First-principles data

MACE-MPA-0 (machine-learned potential) run on magnesium metagermanate (MgGeO₃) (space group C2/m), (100) surface plane, 11.6 Å thick finished: specific surface energy = 0.68 J/m²
GGA-PBEsol run on AlB2-type chromium diboride, (112̄0) surface plane, 7.4 Å thick finished: density of states within about 0.2 eV of the Fermi energy = 0.607 states/eV per atom, degree of spin polarisation around EF = -9.41 %, max. atomic spin moment ms = 0.625 Bohr magnetons